DFT results

GLLB-SC gives ordered Sr0.75Ca0.25O3 (No. 5) (+5.4% shear strain between [010] and [001]) a directional harmonic mean hole mass ⟨1/mh*⟩⁻¹ of 2.768 m0.
PBEsol gives MnS (No. 136) a directional harmonic mean hole mass ⟨1/mh*⟩⁻¹ of 2.926 m0 and a largest local magnetic moment (spin contribution) of 3.629 μB. When MnS (α, Fm-3m) is measured, the ordered moment is 5 μB (for Mn, low temperature, neutron diffraction).
r2SCAN gives F6PbSr (No. 148) (on the lattice of BaPbF6) (remark: doubtful) a directional harmonic mean hole mass ⟨1/mh*⟩⁻¹ of 8.786 m0.
LDA predicts that GaLiPtZr (No. 216) has a directional harmonic mean hole mass ⟨1/mh*⟩⁻¹ of 0.611 m0.